DFT results

amorphous Ga2O3, Ga atom (bonded to 4 O; to 5 O without the defect; 2.76 Å from the defect) at interstitial H (charge +1; as a hydroxyl; nearest metals Ga at 2.5 Å, Ga at 2.5 Å, Ga at 2.6 Å, Ga at 2.8 Å and Ga at 2.8 Å)
functional: HSE06 on r2SCAN geometries
remark: such values missed their lab check; a learned potential made the glass
C_Q(⁷¹Ga): 19.4 MHz

the reaction Co(acac)2(g) + 2 SiH4(g) → CoSi2(s) + 6/5 CH2CCCCH2(g) + 4 CO(g) + 43/5 H2(g), acac: acetylacetonate
functional: r2SCAN+rVV10//rev-vdW-DF2
remark: this method missed its lab check, putting depositions too far uphill
reaction energy without zero-point or thermal corrections: 10.44 eV
ΔG_rxn (200 °C, each gas at 1 bar): 1.85 eV
ΔG_rxn (300 °C, each gas at 1 bar): 0.37 eV
ΔG_rxn (400 °C, each gas at 1 bar): -1.12 eV

borophosphosilicate glass with three B and two P to 14 Si (modelled as Si28B6P4O75), reaction B-O + CH3OH → B-OCH3 + H-O of one molecule with one B-O bond, at one 1.35 Å bond picked as typical, with the attacked B bonded to 3 O, and the leaving O to 1 B and 1 Si at an angle of 149° to the bond
functional: r2SCAN+rVV10
remark: barely checked against measurements; the glass is a bond-switching model; probably about 0.2 eV too low, to judge by coupled cluster on molecules; the attacked bond doesn't fully break
ETS − E(lowest state of the molecule beside the bond): 1.25 eV

SiO2(101) (α-cristobalite, 4.9 single silanols/nm²), those unreacted O-H bonds that were held in place (5 per cell) around the step O-SiMe3* + SiH2Cl2 → O-SiH2Cl* + SiMe3Cl (earlier: SiMe3(NMe2) binds at O-H and loses NMe2 as HNMe2), cell area 1.6 nm²
functional: finite-field PBEsol
remark: not checked against measurements; the product may have lower forms; each bond is taken as a local mode
combined infrared band strength of their stretches following the step, for polarisation normal to the surface: 27 km/mol

AlAs (F-43m) with Mg replacing 3.12% of the Al atoms (6.8×10²⁰ cm⁻³), periodic dopants in the neutral charge state, lattice vectors of the r2SCAN-relaxed undoped host, spin-orbit effects omitted
functional: LAK on r2SCAN geometries
remark: not checked against measurements
rms hole–impurity matrix element times supercell volume at momentum transfer 0.55 Å⁻¹, 0.17 eV from the band edge: 62 eV Å³

cubic O3Y2 (Ia-3), N_O–Ge_Y center, charge -1, spin 1/2, on the Y site with 6 O at a mean 2.28 Å, about C1 symmetry, nucleus: O with 1 Ge at 1.91 Å and 3 Y at 2.32 to 2.40 Å, 1.91 Å from the atom with the most spin
functional: r2SCAN on HSE06 geometries
remark: this charge is never the stable one; in a test radical the isotropic part was over 25% off the all-electron value
a_iso(¹⁷O): -60.7 MHz
¹⁷O dipolar hyperfine coupling T (A∥ = a_iso + 2T): -12.6 MHz

hexagonal Co (P63/mmc), (0001)[1-100] shear superimposed on a constant hydrostatic tensile stress of 2 GPa, other stress components relaxed, stress and strain relative to the hydrostatic state
functional: r2SCAN
remark: not checked against measurements; this functional wrongly puts hcp cobalt above fcc, which may make its peak early
theoretical shear strength at the first true-stress peak: 3.56 GPa
engineering shear strain γm corresponding to the stress maximum: 8.8 %

amorphous In-Ga oxide (In:Ga = 1:2), O atom (bonded to 2 In and 1 Ga; 3.68 Å from the defect) at interstitial H (charge -1; as H on metal; nearest metals In at 1.7 Å, In at 2.3 Å, Ga at 3.0 Å, In at 3.1 Å and Ga at 3.1 Å)
functional: r2SCAN
remark: not checked against measurements; a learned potential made the glass; usually not the lowest form at this charge; without the cell's charged background, about 0.2 eV higher per unit of positive charge; with the core hole its sign may differ
ΔEB(O 1s, initial state) with respect to the pristine-film O average: -0.58 eV
defect-induced initial-state shift in the O 1s binding energy of the same atom: 0.01 eV

Sn substituting for Ni at the Σ9 (221)[1-10] symmetric tilt grain boundary in CsCl-type NiAl, 1.35 solute atoms per nm²
functional: PBEsol + Landauer transport
remark: the same calculation in r2SCAN missed its lab check on pure metals' clean boundaries; a lower structure may exist; may not be converged
excess specific resistance relative to the clean boundary: -0.010 fΩ m²
areal resistance: 1.05 fΩ m²
1 − T̄ (T̄ = mean electron transmission probability): 52.9 %
ballistic Landauer conductance per unit area: 0.5013 ×10¹⁵ S/m²

amorphous oxide with a metal composition of In:Ga:Zn = 2:1:3, O atom (bonded to 2 In, 1 Ga and 1 Zn; 3.06 Å from the defect) at interstitial H (charge -1; as H on metal; nearest metals In at 1.9 Å, In at 2.0 Å, In at 3.0 Å, Zn at 3.5 Å and Zn at 3.6 Å)
functional: LAK on r2SCAN geometries
remark: such values missed their lab check; a learned potential made the glass; usually not the lowest form at this charge; includes a lasting rearrangement of the glass
¹⁷O C_Q: -2.41 MHz

cubic CTa (Fm-3m), self-supporting film (orientation (100), thickness 1.79 nm), 8-layer slab at 300 K, current in the [001] direction
functional: PBEsol on rescaled r2SCAN geometries
remark: not checked against measurements
width-normalized ballistic conductance at ΔEF = -0.2 eV: 20.3 G₀/nm
width-normalized ballistic conductance at ΔEF = -0.1 eV: 20.9 G₀/nm
width-normalized ballistic conductance at ΔEF = +0.1 eV: 22.6 G₀/nm
width-normalized ballistic conductance at ΔEF = +0.2 eV: 23.3 G₀/nm

In2S3 bilayer of the α-In2Se3 type, fourfold faces on the outside, going from AbBcA BaCcB to AbBcA CbAaC stacking by sliding, biaxial strain of +2%, stacking sequence read from the bottom up, capital letters denote anions
functional: rev-vdW-DF2
remark: not checked against measurements; this method probably binds layers somewhat too strongly
interlayer binding energy Eb: 16.90 meV Å⁻²

hafnon (HfO4Si), Va_O–B_Si center, charge +1, Cs symmetry, local vibrational mode: the 2nd highest of 3
functional: r2SCAN
remark: its lab check passed, but had no case like this; may lie within the host's longitudinal optical band
ω_harm: 1158 1/cm
harmonic wavenumber ν̃ after ¹¹B → ¹⁰B isotope substitution of the defect boron atom: 1193 1/cm

wurtzite GaN, N_i–B_Ga center, charge +2, Cs symmetry, local vibrational mode: the 8th highest of 11, mostly of atoms other than the defect's N and B, in a phonon gap
functional: r2SCAN
remark: its lab check passed, but had no case like this
ν_harm(¹⁵N) − ν_harm(¹⁴N) for isotopic substitution of the defect N: -1.3 1/cm

a Ge vacancy near the interface of GeO2 on Ge(001), 2.1 Å into the Ge from interface 1, at a site bonded to 4 Ge
functional: r2SCAN
remark: one site in one model; one charge is only metastable; the defect moves or rebonds away from this site; includes a wider rearrangement of the stack; not converged with the cell's size; the same calculation in HSE06 missed its lab check
defect level (-2/-3) above EV of germanium: 1.36 eV

Ir(111) with one fcc-bound O atom per four top-layer Ir atoms (2×2 periodicity), Br atom (in Br2Si; bonded to Si) of reacted SiBr4 (split into Br2Si (on Ir and O) and 2 × Br (on Ir)), surface concentration Γ = 0.98 nm⁻²
functional: RPBE ΔSCF on r2SCAN+rVV10 geometries
remark: its lab check passed, but had no case like this; other products may be lower
Br 3d5/2 binding energy (referenced to the Fermi level, calibrated to one measured line): 68.95 eV

alpha-Al2O3, Mo_Al, charge +2, spin 1/2, about C1 symmetry, nucleus: O with 3 Al at 1.89 to 2.06 Å and 1 Mo at 1.90 Å, 1.9 Å from the atom with the most spin
functional: r2SCAN on HSE06 geometries
e²qQ/h for ¹⁷O: -1.96 MHz
net unpaired spin inside the atomic Voronoi polyhedron: 0.061 electrons

wurtzite AlN (P63mc), Si on Al's site next to Y on Al's site, in its lowest form at each charge
functional: HSE06
remark: a charge isn't stable at this strain; not checked against measurements
strain-induced shift in formation energy under +2% in-plane biaxial strain on (001), charge state q = 0: -465 meV

reaction Al(N(CH3)2)2(MeCp)* → Al(N(CH3)2)(MeCp)* + N(CH3)2* on Al-terminated D023-ZrAl3(110)
functional: harmonic transition-state theory on optB88-vdW//rev-vdW-DF2
remark: the same calculation in rev-vdW-DF2 missed its lab check on barriers
log10 of the forward rate coefficient in s⁻¹ at 200 °C: 7.9
log10 of the forward rate coefficient in s⁻¹ at 300 °C: 8.9
log10 of the forward rate coefficient in s⁻¹ at 400 °C: 9.5
log₁₀(k_−1/s⁻¹), reverse step, per site with θ = 1 for each reacting adsorbate, T = 300 °C: 2.7
log10 of the reactive uptake coefficient per gas-surface collision at T = 300 °C: 0.0

amorphous oxide with a metal composition of In:Ga:Zn = 2:3:1, O atom (bonded to 2 In and 1 Zn; to 2 In, 1 Ga and 1 Zn without the defect; 2.78 Å from the defect) at interstitial H (charge -1; as a hydroxyl; nearest metals In at 2.6 Å, Ga at 2.6 Å, In at 2.7 Å, Ga at 2.8 Å and In at 2.8 Å)
functional: r2SCAN
remark: such values missed their lab check; a learned potential made the glass; metals trap two of the electrons, and in HSE06 such forms are almost never as stable as charge +1; includes a lasting rearrangement of the glass
¹⁷O C_Q: 4.50 MHz
asymmetry ηQ of the quadrupole coupling tensor: 0.66

the aqueous equilibrium [Fe(H2O)6]³⁺ + C5H7NO4²⁻ ⇌ [Fe(C5H8NO4)(OH)(H2O)3]⁺ + 2 H2O, ligand, in any protonation state: L-glutamate
functional: r2SCAN-D4/SMD//B3LYP-D4 with no outer waters
remark: the same calculation in ωB97M-V/SMD missed its lab check; the method's mean absolute error on like measurements is 10.1 log units
log10 K_assoc at T = 25 °C: 35.9

Al2MgO4 spinel (Fd-3m), W_Mg
functional: HSE06
remark: a further charge may be stable
max. stable charge state q: 4 e
lowest stable net charge: -2 e

tetragonal O4SiZr (I41/amd), Y_Zr–F_O center, charge +1, spin 1/2, about C1 symmetry, nucleus: O with 1 Si at 1.67 Å, 1 Zr at 2.20 Å and 1 Y at 2.62 Å, with the most spin
functional: DD-PBE0 on HSE06 geometries
a_iso(¹⁷O): -53.6 MHz
¹⁷O dipolar hyperfine coupling T (A∥ = a_iso + 2T): -91.3 MHz
e²qQ/h for ¹⁷O: -9.89 MHz
net unpaired spin inside the atomic Voronoi polyhedron: 0.578 electrons

wurtzite-structure CdSe (P6₃mc) with an Cl concentration of 1.1×10²¹ cm⁻³, i.e. 6.25% of the Se replaced, periodically arranged neutral impurities, cell dimensions from r2SCAN+rVV10 for the undoped crystal, no spin-orbit interaction
functional: TASK on r2SCAN geometries
remark: not checked against measurements
ΔEV on doping (host-core aligned): -0.051 eV
Bloch character retained by the valence band edge: 86 %
proportion of the VBM wavefunction residing on Cl: 0.2 %
change in CBM energy due to doping, with the host atom cores as reference: -0.186 eV
fraction of spectral weight preserved at the conduction band edge: 98 %
CBM weight on Cl: 2.0 %